Computed values

Within DFT (PBEsol), Li substituting for Mn in MnAl12 [Im-3] (1 in 4) is found to have a ΔE_sub of 1.88 eV.